4H-SiC (P63mc), O on C's site next to interstitial H, in its lowest form at each charge | DD-r²SCAN (remark: the pair may not be bound; not checked against measurements) | min eig(P$_{ij}$), elastic dipole tensor, q = +3, E$_F$ − E$_{VBM}$ = 0 (positive for expansion) -6.6 eV | elastic dipole tensor, middle principal component, q = +3, E$_F$ at VBM, positive if the defect expands the lattice 3.4 eV | highest elastic dipole principal value for the defect with charge +3, Fermi level at the top of the valence band (expansion positive) 8.0 eV
H-free amorphous silicon oxycarbide with 9 at.% C (Si$_{42}$C$_{10}$O$_{64}$ model), reaction Si-O + H2 → Si-H + H-O of one molecule with one Si-O bond, before reaction, molecule adjacent to a single bond of length 1.67 Å selected for low TS energy, target Si bound to 4 O, departing O bound to 2 Si with a bond angle of 158° | r²SCAN+rVV10 (remark: the glass is a bond-switching model) | attacked-Si Bader charge 3.26 e | atoms-in-molecules (AIM) net charge of the leaving oxygen -1.63 e | q$_{Bader}$(attacking H of the molecule) -0.01 e | q$_{Bader}$(transferred H) 0.02 e
a-InGaZnO$_4$ obtained at a quenching rate of 270 K ps⁻¹, O atom (bonded to 1 In, 1 Ga and 1 Zn; 3.51 Å from the defect) at interstitial H (charge +1; as a hydroxyl; nearest metals In at 2.6 Å, In at 2.7 Å, In at 2.8 Å, Ga at 2.8 Å and Zn at 2.9 Å) | HSE06 on r²SCAN geometries (remark: such values missed their lab check; a learned potential made the glass; includes a lasting rearrangement of the glass) | NQCC C_Q for ¹⁷O 4.82 MHz
non-crystalline SiO$_2$ with 4.1 surface OH groups per square nanometer, reaction [C2H3O2]* + Hf(OiPr)4 → OiPr* + [C2H3O2]Hf(OiPr)3 (Hf(OiPr)4 = tetraisopropoxohafnium) at a full inhibitor layer of acetic acid (bound by AcOH + OH* → C2H3O2* + H2O; 3.4 per nm²), less one molecule per cell,, 10 Pa gas pressure, 1.45 nm² cell | transition-state theory on ωB97M-V//r²SCAN+rVV10 (remark: not checked against measurements; an unconfirmed saddle; one patch of a glass that a learned potential made; the slab has a lower form; with estimated vibrations) | log10(k/s⁻¹) from the adsorbed state at 250 °C 3.5
clean InN(10$\bar{1}$0) surface, reaction In(CH3)3(g) → In(CH3)2* + CH3* (dissociative adsorption; In(CH3)2 goes to the N atom and CH3 to the In atom) at two bonded surface atoms (bare In and bare N), cell cross-section 1.61 nm² parallel to the surface | r²SCAN+rVV10 (remark: this method missed its lab check on barriers; no saddle was found; the barrier from the intact adsorbed state is unknown) | reaction barrier referenced to the starting point of the path 0.00 eV
AlN(0001) with θ(NH$_2$) = 0.75 and θ(NH$_3$) = 0.25 per top-layer Al atom, reaction N-H* + MoO2Cl2 → N-MoOCl2(OH)*, cell footprint 1.00 nm² | r²SCAN+rVV10 (remark: this method missed its lab check on barriers; a higher saddle may lie on the way; includes a surface proton's move; other bonds change too; the polar slab has an unscreened field) | reaction barrier from the adsorbed state 0.42 eV
V_O + F near the interface of a-Al$_2$O$_3$ on a-In$_3$GaZn$_2$O$_8$, distance from interface 1 into the amorphous In$_3$GaZn$_2$O$_8$: 0.4 Å | HSE06 (remark: one site in one model; not checked against measurements) | dissociation energy for release of a free F atom, defect charge q = +1 in both initial and final states 6.20 eV
single Co atom adsorbed on a suspended 2H-MoSe$_2$ monolayer | HSE06 (remark: such sites, shapes and spins missed their lab check) | spin magnetic moment per supercell, charge state +1 2 Bohr magnetons | d(Co–Se) to the nearest neighbour at q = +1 2.38 Å | out-of-plane height of Co above the monolayer's outer atomic plane in the +1 charge state 1.33 Å | Bader partial charge on the Co atom, cell charge +1 0.59 e | d(Co–Se) to the nearest neighbour at q = 0 2.39 Å | out-of-plane height of Co above the monolayer's outer atomic plane in the 0 charge state 1.39 Å
W (Im$\bar{3}$m), lead on a tungsten site at a coherent twin boundary (CTB) on (112) | RPBE on r²SCAN geometries (remark: not checked against measurements) | E$_{seg}$ at the site nearest the fault plane, negative for binding -0.333 eV | E$_{seg}$ at the most stable site near the fault, negative for binding -0.521 eV
Rh + Ir system (two neutral atoms in free space), zero of energy at infinitely separated atoms, lowest electronic state obtained | scalar-relativistic MP2 (remark: not checked against measurements) | two-body interaction energy at 0.4 Å separation 7812.0 eV | two-body interaction energy at 1 Å separation 245.0 eV
pristine aluminum (111) substrate, Cl atom (in Cl3Si; bonded to Si; one of 2 alike) of reacted SiCl4 (split into Cl3Si (on Al) and Cl (on Al)), surface coverage 0.91 nm⁻² | r²SCAN ΔSCF on r²SCAN+rVV10 geometries (remark: not checked against measurements; other products may be lower) | Cl 2p3/2 XPS chemical shift referenced to Cl bonded to Si in the free SiCl$_4$ molecule after addition of the adsorbate-free surface's work function -3.29 eV | initial-state part of BE(Cl 2p3/2) + Φ(adsorbate-free surface) − BE(2p3/2 of Si-bonded Cl in SiCl$_4$ gas) -1.06 eV | Cl 2p3/2 final-state shift (screening part only) vs. Si-bonded Cl in SiCl$_4$(g), after adding the adsorbate-free surface work function -2.23 eV
bare p(2×2) buckled-dimer (100) surface of silicon modified by adding 1.7 chlorine atoms per square nanometer, recoil ejection of Cl from the surface, individual trajectory of chlorine recoiling perpendicularly outward from the very top of the slab, initial kinetic energy 5.063 eV, 1 Cl–Si bond to the surface, 0 K, 1.18 nm² cell | r²SCAN molecular dynamics | strongest attractive force pulling the chlorine atom back towards the surface 2.63 eV/Å | vertical rise Δz of Cl at maximum force 0.60 Å | polar emission angle as the Cl comes clear of the surface 19 degrees | lateral kinetic energy of the Cl atom as it clears the surface 0.06 eV | slab kinetic energy at the moment of Cl escape 0.29 eV | max atomic displacement (slab atoms, at the time of Cl escape) 0.55 Å
glassy In$_2$O$_3$, In atom (neighbours O at 2.09, 2.12, 2.14, 2.22, 2.33 and 2.34 Å; nearest metal In at 3.37 Å; 2.57 Å from the defect) at interstitial H (charge +1; as a hydroxyl; nearest metals In at 2.5 Å, In at 2.6 Å, In at 2.7 Å, In at 2.8 Å and In at 3.0 Å) | HSE06 on r²SCAN geometries (remark: such values missed their lab check, which had only other elements; a learned potential made the glass) | ¹¹⁵In quadrupole coupling C_Q (eQV_zz/h) -219 MHz | η$_Q$ 0.57
gaseous NbH2⁺, quintet, rearranged, cation of: niobium dihydride | B2GP-PLYP-D3(BJ)//ωB97X-D3(BJ) | quintet-to-triplet electronic energy change 0.51 eV
interstitial O at the Σ23 (5 $\bar{1}$4 3)/($\bar{5}$ $\bar{1}$3 6) asymmetric GB of bcc Mo, θ = 40.5°, site at rank 73 of 86 in descending stability according to a machine-learned interatomic potential, solute atoms per area 0.66 nm⁻² | LAK + Landauer transport (remark: the same calculation in r2SCAN missed its lab check on pure metals' clean boundaries; it moved off that site as it relaxed) | Δγ$_{GB}$ (specific resistance change from the clean GB) 0.093 fΩ m² | area-specific resistance 1.07 fΩ m² | electron reflection coefficient R (mean), (5 $\bar{1}$4 3) side incidence 56.0 % | electron reflection coefficient R (mean), ($\bar{5}$ $\bar{1}$3 6) side incidence 55.2 % | G/A (Landauer) 0.5206 ×10¹⁵ S/m²
gaseous Ti(NH3), name: amminetitanium | B2GP-PLYP-D3(BJ)//ωB97X-D3(BJ) (remark: the singlet is spin-contaminated, so the true gap is probably about twice this) | ΔE$_{elec}$(singlet − triplet) 0.53 eV